Simulation summary

We ran PBE on a sheet of NiF2 (remark: without LO-TO splitting) and found that its highest zone-center phonon is 417 cm⁻¹.
When rhombohedral PbHgS2 (R3m, rhombohedral) is calculated with rev-vdW-DF2, the elastic Debye temperature is 124.4 K.
When cubic LuFe4P12 (Im-3, cubic) is calculated with PET-OMat-S (machine-learned potential) (remark: without LO-TO splitting), the highest zone-center phonon is 404 cm⁻¹.
When orthorhombic MnGe3S2Se2 (Imm2, orthorhombic) (biaxially strained by -1.5% in the (001) plane) is calculated with PBE, the volume is 20.3 Å³ per atom.
When zinc-blende GaSb (F-43m, cubic) is calculated with PBEsol, the Vickers hardness (empirical estimate) is 4.636 GPa, the longitudinal speed of sound in a polycrystal is 4.075 km/s, the transverse speed of sound in a polycrystal is 2.350 km/s and the elastic Debye temperature is 254.0 K. Experimentally, it has a Knoop hardness of 4.48 GPa (sphalerite, varies by 0.27 GPa with indenter orientation), a longitudinal speed of sound of 4.26 km/s (298 K), a transverse speed of sound of 2.52 km/s and a Debye temperature of 265 K.
When hexagonal MoVS2Se2 (P-6m2, hexagonal) (biaxially strained by -1.5% in the (0001) plane) is calculated with PBE+rVV10L, the density of states within about 0.2 eV of the Fermi level is 0.468 states/eV per atom, the spin polarisation near the Fermi level is -33.00 % and the largest spin moment on one atom is 0.619 μB.
When rhombohedral CaZnC2O6 (R-3, rhombohedral) is calculated with PBEsol, the formation energy is -1.93 eV per atom.
We ran r2SCAN on trigonal ordered Al0.5In0.5N (P3m1, trigonal) and found that its static dielectric constant is 10.1.
We ran PBE on tetragonal MnNi4B2Si (I4/mcm, tetragonal) and found that its formation energy is -0.29 eV per atom.
We ran PBE on hexagonal PdNi (P-6m2, hexagonal) (biaxially strained by -1.5% in the (10-10) plane) and found that its lattice constant c is 4.166 Å, its density is 10.36 g/cm³, its mean distance to the nearest neighbour is 2.598 Å, its shortest distance from Ni to its first shell of neighbours is 2.598 Å, its longest distance from Ni to its first shell of neighbours is 2.732 Å and its strain normal to the (10-10) plane is 1.766 %.
We ran rSCAN on trigonal NiCuAl3 (P3m1, trigonal) and found that its density of states within about 0.2 eV of the Fermi level is 0.188 states/eV per atom.
When ZrSnSe4 (P-3m1) is calculated with r²SCAN+D3(BJ), the lowest optical phonon at the zone centre (negative if imaginary) is 22.53 cm⁻¹.
We ran PBE on trigonal NbPtSSe3 (P3m1, trigonal) (remark: doubtful: it includes the strain energy of another functional's geometry) and found that its formation energy is -0.61 eV per atom.
We ran MACE-MPA-0+D3(BJ) (machine-learned potential) on tetragonal MgLu2O4 (I4/mmm, tetragonal) (at 3 GPa) and found that its lowest optical phonon at the zone centre (negative if imaginary) is -112.3 cm⁻¹.
We ran r2SCAN on a sheet of PdTaNbSe6 (same cell size and shape as PdTaNbS6) and found that its work function is 5.05 eV.
When orthorhombic GaB2P3 (Cmc21, orthorhombic) (biaxially strained by +1.2% in the (100) plane) is calculated with PBE, the energy relative to the unstrained cell is 3.989 meV/atom and the mean in-plane stress, positive in tension is 3.696 GPa.